DFT results

GGA-PBE gives ordered Zn₀.₅Cd₀.₅SnO₃ (#8) a calculated band gap of 1.05 eV. r²SCAN predicts that Pt2GeSi (P21/m) (on the lattice of Ni2GeSi) has a density of states within about 0.2 eV of the Fermi level of 0.201 states/eV per atom. r²SCAN predicts that enargite-type Cu₃PSe₄ ((100) biaxial strain, ε = -1%) has a longest distance from Se to its first shell of neighbours of 2.439 Å and a strain normal to the (100) plane of 0.887 %. r²SCAN predicts that Cd3HgZnSe5 (Cm) has a volume of 27.6 Å³ per atom.